Computed values

optPBE-vdW run on Ta₂NiSe₆ (C2/m) (remark: doubtful: it includes the strain energy of another functional's geometry) finished: formation energy = -0.64 eV per atom